Q: What does PBEsol on r2SCAN+rVV10 geometries give for a free film of θ (C2/m) Al2O3 (with water at a chemical potential of -1.0 eV from a free molecule's energy at 0 K, from bulk and surface energies alone) (remark: the same calculation in r2SCAN+rVV10 missed its lab check; rough under about 2 nm)?
A: The thickness below which it is more stable than the α (corundum, R-3c) phase (at that phase's density) is 0.53 nm.